According to r2SCAN shifted to the HSE06 gap with spin–orbit coupling, PbMgSn2Br8 (space group P2/m) has a refractive index in the long-wavelength limit of 2.24, an electronic part of the relative permittivity (εel) of 5.02, an index of refraction n for 589 nm light of 2.41, a zero-frequency electronic birefringence Δn(0) of 0.030, a refractive-index anisotropy at 589 nm of 0.009 and a photon energy at which the direct absorption coefficient reaches 1 μm⁻¹ of 2.72 eV.

At the DFT-r2SCAN level, Zr4O5N2 (space group P1) shows an average electron effective mass of 0.98 m0.

According to r2SCAN+rVV10, tetragonal Ca4SbAs2 (space group I-42d) has a colour parameter L* of 58, a color coordinate a* of -5, a CIELAB b* (+ yellow, − blue) of -15 and a CIELAB chroma C* of 16.

According to DFT-HSE06, Ba5Pu2O12 (space group P-1) has a theoretical minimum vertical gap between the valence and conduction bands of 3.42 eV.

According to r2SCAN+rVV10, monoclinic C8H8N2Br2 (space group C2/m) has a G of 6.4 GPa, a Young's modulus (Y) of 16.2 GPa, a transverse contraction ratio of 0.28, a density of 2.08 g/cm3, a bulk modulus under hydrostatic loading of 11.2 GPa and a universal elastic anisotropy (AU) of 2.3.

At the DFT-r2SCAN level, hexagonal Ga5Ba5Sb (space group P-6m2) shows an average interband contribution to Im(ε) in the 800–2500 nm range of 21.

According to DFT-r2SCAN, tetragonal HfSc2As2 (space group P4/mbm) has a Sc 3d PDOS at EF (states/eV/Sc atom) of 0.55, a Hf 5d PDOS at EF (states/eV/Hf atom) of 0.89, an As 4s PDOS at EF (states/eV/As atom) of 0.005 and an As 4p PDOS at EF (states/eV/As atom) of 0.057.

According to DFT-r2SCAN, tetragonal Sn2In2Au7Ag (space group I4/mmm) has a 400–700 nm absorption cross section per volume of a sphere in water in the small-particle limit of 16 μm²/μm³ and a 700–1350 nm absorption cross section per volume of a sphere in water in the small-particle limit of 2.0 μm²/μm³.

According to DFT-r2SCAN, cubic ZnAuPdSc (space group F-43m) has a shortest Pd–Zn distance of 2.78 Å, a shortest Sc–Au distance of 2.78 Å and a shortest Sc–Pd distance of 2.78 Å.

According to DFT-r2SCAN, KNaCdO2 (space group C2/m) has an electron effective mass along b of 0.33 m0, an electron eff. mass (2° off the (100) normal) of 0.40 m0 and an effective mass of electrons at an angle of 2° to the crystallographic c axis of 0.53 m0.

According to DFT-r2SCAN, orthorhombic InNi5Y12 (space group Immm) has an Y 4d PDOS at EF (states/eV/Y atom) of 0.94, a Ni 3d PDOS at EF (states/eV/Ni atom) of 0.37, an In 5s PDOS at EF (states/eV/In atom) of 0.013 and an In 5p PDOS at EF (states/eV/In atom) of 0.55.

At the DFT-r2SCAN level, tetragonal NbHfC2 (space group P4/mmm) shows a density of states at the Fermi level with spin-orbit coupling of 0.29 per eV per atom and a cohesive energy with SOC of 7.77 eV/atom.

According to DFT-r2SCAN, Sr3In2Sn3 (space group Cmcm) has a (ρλ)_max (worst transport axis) of 71.1 ×10⁻¹⁶ Ω m².

According to DFT-r2SCAN, La2Ir9Al16 (space group Immm) has a colour parameter L* of 74, a color coordinate a* of 3, a CIELAB b* (+ yellow, − blue) of 3 and a CIELAB chroma C* of 4.

According to DFT-r2SCAN, tetragonal TaIrCuO6 (space group P4_2nm) has an energy separation to the next valence band of the same spin of 0.00 eV.

At the DFT-r2SCAN level, orthorhombic AuNb4Ta3 (space group Pmmm) shows an electron occupation of the 5d subshell per tantalum atom of 4.0, a mean energy of the filled tantalum 5d states measured from the Fermi level of -1.76 eV, an electron occupation of the 4d subshell per niobium atom of 4.3, a mean energy of the filled niobium 4d states measured from the Fermi level of -1.89 eV, an electron occupation of the 5d subshell per gold atom of 9.4 and a mean energy of the filled gold 5d states measured from the Fermi level of -5.58 eV.

According to DFT-r2SCAN, monoclinic Bi2IrRhHf2 (space group Pm) has an effective electron mass at 10° to the ab-plane normal of 0.067 m0, an electron effective mass along a direction 10° from [100] of 0.068 m0 and an electron effective mass along b of 0.069 m0.

At the r2SCAN+rVV10 level, tetragonal BiBa2RbO (space group P4/mmm) shows an electric field gradient (EFG) Vzz at oxygen nuclei of -0.82 ×10²¹ V/m², a ηQ(O) of 0.00, an O quadrupolar coupling constant CQ (absolute value) of 0.507 MHz and a highest O NQR frequency of 0.152 MHz.

According to r2SCAN+U, trigonal Ti2OF5 (space group P3_221) has a hydrostatic pressure coefficient of the energy gap of 112 meV/GPa, a theoretical slope of Eg versus the natural logarithm of volume of -1.86 eV, a theoretical slope of the minimum direct gap vs. ln(V/V0) of -0.02 eV, a d(log moment)/d(log volume) of -0.01 and a bulk modulus under hydrostatic loading of 16.6 GPa.

At the r2SCAN+U level, Na2MnP2O7 (space group P1) shows a volume of 13 Å³ per atom.

At the r2SCAN+rVV10 level, orthorhombic Ca3Br5Cl (space group Cmmm) shows an n-type DOS effective mass of 0.86 m0, an electron effective density of states (Nc) at 300 K of 2e+19 cm^-3, an energy difference between the first and second conduction bands of 0.04 eV, an effective mass of holes of 2.4 m0, a hole density-of-states effective mass of 2.1 m0 and an effective density of states in the valence band at 300 K of 7.8e+19 cm^-3.

According to DFT-r2SCAN, cubic PdCa3Sr (space group Pm-3m) has a shortest Ca–Pd distance of 2.88 Å and a shortest Sr–Ca distance of 4.07 Å.

At the r2SCAN+rVV10 level, triclinic SnFrS3 (space group P-1) shows a NN S–S separation of 2.10 Å, a shortest Sn–S distance of 2.42 Å and a shortest Fr–S distance of 3.55 Å.

According to r2SCAN+rVV10, orthorhombic Au4AtCl3 (space group Cmm2) has an electron effective mass along b of 0.75 m0, an electron effective mass along [100] of 0.76 m0 and an electron effective mass along [001] of 1.0 m0.